Calculated properties

Q: What does PET-OMat-S (machine-learned potential) give for the (11-20) surface of MnFe2Ni [R-3m] (7.3 Å film)?
A: The surface formation energy is 2.49 J/m2.

Q: What does HSE03 give for the (010) surface plane of monoclinic Y₆Sb₅Se [C2/m] (19.2 Å thick) (remark: doubtful: it includes the strain energy of another functional's geometry)?
A: The surface formation energy is 1.14 J/m2.